First-principles data

PdPt9Cu2 (P4/mmm) was studied in r2SCAN, where its mean interband ε2 from 800 to 2500 nm equals 70.

Li<sub>2</sub>La<sub>2</sub>Sb<sub>2</sub>S (I4/mmm, no. 139) was studied in r2SCAN+rVV10, where its states at Fermi level with spin-orbit coupling equals 0.01 per eV per atom.

C26H24MnN6O2S2 (P-1) was studied in r2SCAN+rVV10, where its bulk modulus equals 15 GPa.

Within r2SCAN, Ti<sub>8</sub>In<sub>2</sub>Sb (C2/m, no. 12) is found to have an elastic constant (C11) of 181 GPa, an elastic constant (C12) of 92.1 GPa, an elastic constant (C13) of 47.1 GPa, an elastic constant (C22) of 144 GPa, an elastic constant (C23) of 87.2 GPa and an elastic constant (C33) of 193 GPa.

TiMn<sub>4</sub>Al (F-43m, no. 216) was studied in r2SCAN, where its shear modulus equals 82.6 GPa, its Young's modulus equals 193 GPa, its Poisson ratio equals 0.17, its density equals 6.12 g/cm³, its hydrostatic bulk modulus equals 97.0 GPa and its universal anisotropy index equals 0.06.

ScFe<sub>3</sub>B<sub>2</sub> (P6/mmm, no. 191) was studied in r2SCAN, where its field gradient Vzz (B) equals -0.97 ×10²¹ V/m², its field gradient's asymmetry (B) equals 0.00, its quadrupole coupling size (B) equals 0.954 MHz and its highest NQR line (B) equals 0.477 MHz.

Within r2SCAN+rVV10, AgInSnSe<sub>4</sub> (Imma, no. 74) is found to have a bulk modulus of 62 GPa.

Within r2SCAN, YRhSb2 (P4/nmm) is found to have a unscreened plasma energy of free electrons of 4.40 eV, a least unscreened plasma energy over polarisations of 2.99 eV, a lowest plasmon of 15.98 eV, a plasmonic quality −ε1/ε2 at 633 nm of 0.60, a sunlight absorbed by an opaque piece of 37 % and a daylight through a 10 nm film of 36 %.

Within r2SCAN, Ba<sub>5</sub>Ga<sub>5</sub>Ge (P-6m2, no. 187) is found to have an absorption of a small sphere in water (400 to 700 nm) of 14 μm²/μm³ and an absorption of a small sphere in water (700 to 1350 nm) of 4.6 μm²/μm³.

Within r2SCAN, Ta<sub>4</sub>MoRh (P4/mmm, no. 123) is found to have a plasma frequency of 5.03 eV, a rms Fermi velocity of 5.39 ×10⁵ m/s, a resistivity times mean free path of 12.2 ×10⁻¹⁶ Ω m², a lowest plasma frequency of 3.79 eV, a highest plasma frequency of 5.55 eV and a resistivity times mean free path along best axis of 9.94 ×10⁻¹⁶ Ω m².

Within r2SCAN+rVV10, MgBi2 (I4/mmm) is found to have a field gradient Vzz (Mg) of 0.29 ×10²¹ V/m², a field gradient's asymmetry (Mg) of 0.00, a quadrupole coupling size (Mg) of 1.40 MHz, a highest NQR line (Mg) of 0.420 MHz, a field gradient Vzz (Bi) of 30.1 ×10²¹ V/m² and a field gradient's asymmetry (Bi) of 0.00.

Within r2SCAN, Sr2MnRh2 (Immm) is found to have a magnetic moment of 0.00 μB per atom.